ordered SnGe<sub>0.5</sub>Si<sub>1.5</sub>N<sub>4</sub> (space group Pm) was studied in r2SCAN meta-GGA (remark: doubtful), where its harmonic average of the effective mass of holes over crystal directions equals 2.287 m₀.
Within DFT-LDA, Ta<sub>4</sub>GeC<sub>3</sub> (space group P-43m) (uniaxial [001] strain of +1.5%, laterally clamped) is found to have a mean NN distance of 2.138 Å, a minimum first-shell coordination distance d<sub>min</sub> of Ge of 2.523 Å and a longest Ge–neighbour distance in the first coordination sphere of 2.523 Å.